Computed values

OH-terminated amorphous SiO2 (4.1 OH nm⁻²), band of the rock of CH3 bonded to Si (mixed with the antisymmetric Si-C stretch of CH3 bonded to Si; the 3rd highest in wavenumber of 3 such; one mode per cell) at the reacting site after the step O-H* + SiMe3(NEt2) → O-SiMe2(NEt2)* + CH4, 1.5 nm² cell; rev-vdW-DF2 (remark: not checked against measurements; one small patch, and a learned potential made the glass; the product may have lower forms); infrared intensity (per cell, field normal to the surface): 1.9 km/mol
Si(100)-(2×1) with the dangling bond of each dimer atom saturated by H, band of the C-H stretch of CH bonded to two C and Si (one mode per cell) at the reacting site after the step Si-H* + CoCp2 → Si-C5H5* + CoH(C5H5), 1.2 nm² cell; PBEsol (remark: not checked against measurements; the product may have lower forms); infrared intensity (per cell, field normal to the surface): 0.3 km/mol